First-principles data

| Formula | Symmetry | Case | Theory | Result |
|---|---|---|---|---|
| Ir (iridium) | Fm-3m, cubic | randomly distributed Ru_Ir substitutional defects, N_defects/N_sites = 25.0/100 | PBEsol | density 20.3 g/cm³; volume change from the perfect crystal with as many sites (uncertain by 0.5 points or more) -1.6 % |
| polar orthorhombic (Pca21) HfO2 with Mg on 6.25% of the cation sites and Nb on 12.5% of the cation sites | - | stress-free, one quasi-random Hf26Nb4Mg2O64 cell | r²SCAN+rVV10 | density 9.642 g/cm³; effective polar phonon frequency 303 cm-1 |
| Cu | Fm-3m | randomly placed Pd atoms on Cu sites, 25.0 per 100 lattice sites | PBEsol | density 10.1 g/cm³; volume change from the perfect crystal with as many sites (uncertain by 0.5 points or more) 8.3 % |
| Ta (tantalum metal) | Im-3m, cubic | randomly located fluorine interstitial defects (F_i), N_defects/N_sites = 3.0/100 | PBEsol | density 16.9 g/cm³; volume change from the perfect crystal with as many sites (uncertain by 0.5 points or more) 1.7 % |